formula & space group & system & method & remark & E_vac − E_VBM [eV] \\
\hline
Bi3SbTe6 & Pm & sheet, 2 layers & r2SCAN+D3(BJ) & doubtful & 4.97 \\